DFT results

formula, space group, method, magnetic moment [μ_B/atom]
BaNiO2, Fdd2, DFT-r2SCAN, 0.00
Mn2VF6, #146, r2SCAN+U, 0.78